Calculated properties

crystal; space group; case; functional; remark; result
baddeleyite (zirconia); -; gold dopant on a zirconium site, charge 0, spin 1/2, about C1 symmetry, nucleus: Zr with 7 O at 2.05 to 2.29 Å, 2.12 Å from the atom with the most spin; HSE06; this charge is never the stable one; "e²qQ/h (⁹¹Zr) -16.8 MHz; nuclear quadrupole coupling asymmetry η 0.69; local spin population from Voronoi analysis -0.008 electrons; s-orbital spin population in the atom's PAW sphere -0.002 electrons; site-projected net spin of p character (PAW sphere) -0.001 electrons; d-orbital spin population in the atom's PAW sphere -0.008 electrons"
HZO; No. 7; lanthanum dopant on a hafnium site next to a vacant oxygen site, polar orthorhombic phase, Hf and Zr in alternate (001) planes, charge +2, spin 1/2, on the O site with 2 Hf and 1 Zr at a mean 2.11 Å, about C1 symmetry, nucleus: Zr with 7 O at 2.03 to 2.28 Å, 2.28 Å from the atom with the most spin; r2SCAN on HSE06 geometries; the defect's images may have set the spin's place; "e²qQ/h (⁹¹Zr) -33.1 MHz; local spin population from Voronoi analysis -0.006 electrons"